Calculated properties

| Crystal | Space group | System | Functional | Remark | Result |
|---|---|---|---|---|---|
| F-43m GaSb with [C_Sb] = 1.1×10²¹ cm⁻³ (6.25% of Sb sites) | - | non-SOC calculation, ordered array of charge-neutral dopants, undoped r2SCAN+rVV10 cell parameters | DFT-r2SCAN | the same calculation in HSE06 missed its lab check | calculated change in the band gap (undoped host with as many holes in jellium) 0.001 eV; rise of the absorption edge (undoped host with as many holes in jellium) 0.710 eV; optical effective mass (undoped host with as many holes in jellium) 0.350 m_e; unscreened plasma energy (undoped host with as many holes in jellium) 2.08 eV |
| rutile TiO₂ | P4₂/mnm | Ir_Ti defect, charge +1, spin 1, about D2h symmetry, nucleus: Ti with 6 O at 1.88 to 2.05 Å, 3.61 Å from the atom with the most spin, mean of 4 alike | r2SCAN on HSE06 geometries | - | net spin on the atom (in its Voronoi cell) 0.008 electrons |
| rutile-type SnO₂(110) slab with 2.3 HF per nm² adsorbed on its originally bare surface | - | 1.29 nm^2 surface supercell | rev-vdW-DF2//r2SCAN+rVV10 | sensitive to the slab's thickness | shift of the vacuum level from the unmodified surface (against the potential deep in the slab) 0.14 eV |
| Mo3Si | Pm-3n | Be on Mo's site | optB86b-vdW on r2SCAN geometries | not checked against measurements | solution energy (against bulk Be and bulk Mo) 1.42 eV |
| Ni3 Si1 | Pm-3m | bismuth diffusion by exchange with a vacancy, initial configuration Bi on Ni site plus V(Ni), ground-state pair has Bi shifted to the Si site | PBEsol on r2SCAN geometries | not checked against measurements; the host rearranges differently round the pair and the lone vacancy | solute-vacancy binding energy (positive if they attract) 1.75 eV |
| the gas-phase dissociative electron attachment e⁻ + Hnacnac → nacnac + H⁻ | - | parent molecule: N,N'-dimethyl-2,4-pentanediimine (enamine), nacnac: the neutral radical of the N,N'-dimethyl-2,4-pentanediiminato ligand | CCSD(T)//ωB97X-D3(BJ) | not checked against measurements | thermochemical threshold energy at 0 K 3.14 eV |
| Ge-Ge bond oxidation by HO₂⁻ in water (Ge cluster model GeH₂(GeH₃)-GeH₃) | - | 4 additional explicit water molecules, 1 M etchant, single-step oxidation | r2SCAN-D4/SMD//B3LYP-D4 | this method missed its lab check | Gibbs energy of the reactant complex relative to the separated reactants (25 °C) 18.9 kJ/mol; Gibbs energy of the transition state relative to the separated reactants (2 Ge-O bonds form, Ge-Ge breaks, O-O breaks and H transfer, 25 °C) 82.9 kJ/mol; Gibbs energy of the product complex relative to the separated reactants (25 °C) -318.5 kJ/mol |
| diffusion of the pair of substitutional Ti and a vacancy on Si sites along the (110) twin boundary in MnP-type NiSi | - | - | DFT-r2SCAN | not checked against measurements | segregation energy from the same defect in bulk NiSi (negative if bound) -1.53 eV |
| reaction Cu(hfac)(vtms)* → Cu(vtms)* + hfac* on Al-terminated θ-CuAl2(001) precovered with 1.6 CH3CH(CH2)CH3 per nm² | - | 1.83 nm² cell, hfac: hexafluoroacetylacetonate, vtms: vinyltrimethylsilane, SiC5H12 | RPBE//rev-vdW-DF2 | the layer has a lower arrangement that the search missed | activation barrier from the adsorbed reactant 0.34 eV; energy of the transition state relative to the gas-phase reactant -0.69 eV |
| polar orthorhombic (Pca21) Hf0.25Zr0.75O2 with Sr on 6.25% of the cation sites and compensating vacancies on 3.12% of the O sites | - | stress-free, one quasi-random Zr23Hf7Sr2O62 cell | DFT-PBEsol | not checked against measurements | Hill bulk modulus 190 GPa; Hill shear modulus 90 GPa |
| a 4-atom Nb cluster on TiN(111), with a full layer of O in the places of the next N | - | lowest form found, unreacted with the surface | r2SCAN+rVV10 | this method missed its lab check; rests on an intact structure that is metastable against reacting with the surface; an idealized termination | binding energy per atom against isolated adatoms (positive if bound) -0.08 eV; energy to detach one atom as an isolated adatom 0.20 eV; energy per atom relative to the bulk metal 1.89 eV; binding energy per atom against free atoms (positive if bound) 4.87 eV |
| reaction Si3H8* → SiH3SiHSiH3* + H* on Si-terminated MnP-type RhSi(011) (axes b < a < c) precovered with 4.4 PF3 per nm² | - | cell cross-section 1.58 nm^2 | optB88-vdW//rev-vdW-DF2 | the same calculation in rev-vdW-DF2 missed its lab check on clean surfaces' barriers; it may split as it lands | activation barrier from the adsorbed reactant 0.62 eV |